Computed values

Task: estimate the PBE0-D3(BJ) on r2SCAN+rVV10 geometries result for the reaction Si-N + HF → Si-F + H-N of one molecule with one Si-N bond in vitreous Si₃N₄ (averaged over 3 representative bonds) (remark: the same calculation in r2SCAN+rVV10 missed its lab check on reaction energies; a learned potential made the glass; many such bonds gave no path; at some sites the attacked bond doesn't fully break).
Answer: ΔE_rxn (vs. free molecule + empty glass, negative = favourable) 0.09 eV

Q: What does transition-state theory on optB88-vdW//r2SCAN+rVV10 give for the reaction Cl* + PH2(tBu) → PH(tBu)* + HCl (PH2(tBu) = (tert-butyl)phosphine) on Cl-passivated Si(100)-2×1 with each dimer atom bonded to one Cl (in-plane cell area 1.18 nm², pressure of the gas 10 Pa) (remark: r2SCAN+rVV10 missed its lab check on sticking probabilities; a higher saddle may lie on the way; the saddle may be that of another motion)?
A: The log10(r_net / s⁻¹) per site at 150 °C, competing reactions neglected is -10.6, the log10(r_net / s⁻¹) per site at 250 °C, competing reactions neglected is -8.9, the log10(r_net / s⁻¹) per site at 350 °C, competing reactions neglected is -7.7 and the log10(r_net / s⁻¹) per site at 450 °C, competing reactions neglected is -6.8.

Task: estimate the scalar-relativistic PBE0 result for an isolated B⁰–Y⁰ atom pair (zero of energy at infinitely separated atoms, lowest electronic state obtained) (remark: not checked against measurements).
Answer: pair interaction energy at an interatomic distance of 0.9 Å 61.67 eV, pair interaction energy at an interatomic distance of 1 Å 37.31 eV, pair interaction energy at an interatomic distance of 1.1 Å 22.51 eV, pair interaction energy at an interatomic distance of 1.2 Å 13.63 eV, pair interaction energy at an interatomic distance of 1.3 Å 8.241 eV and pair interaction energy at an interatomic distance of 1.4 Å 4.803 eV

Task: estimate the PBEsol ΔSCF on r2SCAN+rVV10 geometries result for a surface Co atom (bonded to 9 Co, and to C of the adsorbate; 0.1 Å above the adsorbate-free surface's top heavy atom; one of 5 alike) beside the adsorbed product of the step Ru(dmbd)(CO)3 → Ru(dmbd)(CO)2* + CO* (dmbd = 2,3-dimethylbutadiene) on clean Co(0001) (1.19 nm⁻² coverage) (remark: its lab check passed, but had no case like this; the product may have lower forms; about the mean of a spin-split line).
Answer: Co 2p3/2 chemical shift referenced to the substrate's own Co 2p3/2 line -0.12 eV